When indium aluminum arsenide (InAl2As3) (space group P3m1) is calculated with PBEsol0, the calculated maximum gap around the Fermi energy is 2.233 eV and the calculated electronic gap between occupied and empty levels is 2.233 eV.
We ran DFT-LDA on Ba4S3Si2Te5 (space group P1) and found that its electron effective mass m* is 0.65 m_0.
We ran mBEEF on Ru3CoAl4 intermetallic (space group I4/mmm) and found that its electronic DOS in a window of about ±0.2 eV centered on the Fermi energy is 0.571 states/eV per atom.
When the (100) surface of AgBS2 (space group P21) (13.0 Å film) is calculated with HSE, the E_vac − E_CBM is 4.00 eV.
When CaAuAgIn intermetallic (space group F-43m) is calculated with SG4, the cell volume per atom is 20.6 Å³ per atom.
We ran HSE06@PBE on the (11-20) surface plane of AlInPSb (space group P3m1) (film 4.2 angstroms in thickness) and found that its ionisation energy is 5.77 eV.
When an Ag substitutional on Ti (Ag_Ti) (site 2 of 3) in titanium tungsten aluminum carbide (Ti3WAl2C2) (space group P3m1) (substitution level 1/12) is calculated with HSE03+SOC, the electronic DOS in a window of about ±0.4 eV centered on the Fermi energy is 0.347 states/eV per atom.
When the (100) surface of Ge5Si3C2 (space group Imm2) (7.2 Å film) is calculated with r²SCAN, the work function is 4.61 eV.
We ran vdW-DF2 on the (010) surface plane of NiCu2Sn4 intermetallic (space group C2/m) (film 4.1 angstroms in thickness) (remark: doubtful: it includes the strain energy of another functional's geometry) and found that its surface energy is 0.36 J m-2.
When a (11-20)-oriented slab of nickel trifluoride (NiF3) (~10 Å thick) is calculated with WC (remark: doubtful), the work function is 8.32 eV.
We ran HSE on neutral antisite Ir on the W sublattice (Ir_W) in NbWIr2 intermetallic (space group Pmmm) (32-site supercell, all Δμ = 0 relative to the elemental phases) (remark: doubtful: it includes the strain energy of another functional's geometry) and found that its ΔEf is -0.30 eV.
When the neutral Pt vacancy (V_Pt) in Mo5Pt4 intermetallic (space group I4/mmm) (27 atoms per supercell) is calculated with r2SCAN+SOC, the electronic DOS in a window of about ±0.4 eV centered on the Fermi energy is 0.830 states/eV per atom.
We ran DFT-LDA on La3NiInS7 (space group P63) (remark: not the ground state; doubtful: it includes the strain energy of another functional's geometry) and found that its enthalpy of formation is -1.62 eV/atom.
We ran GGA-PBEsol on an Al substitutional on Si (Al_Si) in CLaSi2W2 (space group P4/mmm) (substitution level 1/8) and found that its substitutional energy is 0.70 eV.
When the (110) surface of FePt4Pd (space group P4/mmm) (5.8 Å film) is calculated with PBEsol+DMFT, the largest persistent d-electron local moment in the paramagnet is 2.893 Bohr magnetons and the maximum short-time (τ = 0) d-shell moment is 3.032 Bohr magnetons.
We ran HSE on CaSn2Bi2 intermetallic (space group R-3m) and found that its electronic DOS in a window of about ±0.2 eV centered on the Fermi energy is 0.061 states/eV per atom.
When NbRh2Al intermetallic (space group P4/mmm) is calculated with HSE, the electronic DOS in a window of about ±0.2 eV centered on the Fermi energy is 0.438 states/eV per atom and the mean magnitude of the group velocity on the Fermi surface is 6.954 10⁵ m/s.
When a sheet of Te2As2S (space group R-3m) (1 layer) is calculated with r2SCAN+D3(BJ), the enthalpy of formation is 0.00 eV/atom.
When Co2PdNi intermetallic (space group P3m1) is calculated with OFR2 (remark: doubtful: it includes the strain energy of another functional's geometry), the enthalpy of formation is 0.08 eV/atom.
When the (100) surface of NpNi2Ge2 (space group I4/mmm) (6.0 Å film) is calculated with GGA-PBEsol (remark: not the ground state), the maximum local spin moment is 3.804 Bohr magnetons.
When the (110) surface of RbPS3 (space group Immm) (5.4 Å film) is calculated with HSE, the calculated Eg^dir is 3.232 eV.
When As substituting for Te (site 5 of 5) in Bi4STe5 (space group P1) (1 in 15) is calculated with HSE06+D3(BJ), the calculated maximum gap around the Fermi energy is 0.670 eV and the calculated electronic gap between occupied and empty levels is 0.000 eV.
When the neutral Au vacancy (V_Au) in Ca4PdAu2Ag intermetallic (space group R-3m) (32-site supercell, all Δμ = 0 relative to the elemental phases) is calculated with DFT-LDA (remark: doubtful: it includes the strain energy of another functional's geometry), the ΔEf is 1.56 eV.
When lithium tantalum ruthenium silicide (LiTaRuSi) (space group F-43m) is calculated with r2SCAN-L, the hole effective mass (harmonic mean over directions) is 0.633 m_0.